compound; system; functional; result
bimolecular gas-phase exchange RhF6 + In(CH3)3 → Rh(CH3)F5 + In(CH3)2F; -; ωB97X-D3(BJ); "r(In–F) for the bond formed in the second product 1.98 Å; MBO of the newly formed In–F bond in product 2 0.78; Hirshfeld (stockholder) charge on the second product's In atom 0.68 e"
the gas-phase protolysis In(NH2)F2 + NH3 → In(NH2)2F + HF; -; ωB97X-D3(BJ); "In–F bond distance (reacting bond, first reactant) 1.94 Å; Mayer bond order of the reacting In-F bond in the first reactant 0.86; Hirshfeld charge of In in the first reactant 0.87 e; d(H–N) of the reacting bond in the second reactant 1.01 Å; Mayer bond index for the H-N bond that reacts in the second reactant 1.00"
bimolecular gas-phase exchange InH2F + BH3 → InH3 + BH2F; -; ωB97X-D3(BJ); "In–F bond distance (reacting bond, first reactant) 1.96 Å; Mayer bond order of the reacting In-F bond in the first reactant 0.80; Hirshfeld charge of In in the first reactant 0.63 e; d(B–H) of the reacting bond in the second reactant 1.20 Å; Mayer bond index for the B-H bond that reacts in the second reactant 0.98; Hirshfeld partial charge on the B atom of the second reactant 0.18 e"
the product complex of the gas-phase ligand exchange InF3 + Al(N(CH3)2)3 → In(N(CH3)2)F2 + Al(N(CH3)2)2F; singlet; ωB97X-D3(BJ); "r(In–F) of the scissile bond 4.17 Å; In–F Mayer BO (bond cleaved in the reaction) 0.00; r(Al–N) of the scissile bond 1.95 Å; Al–N Mayer BO (bond cleaved in the reaction) 0.68; separation of the indium and nitrogen atoms between which the reaction forms a bond 2.16 Å; indium-nitrogen bond order from Mayer analysis for the bond that the reaction forms 0.54"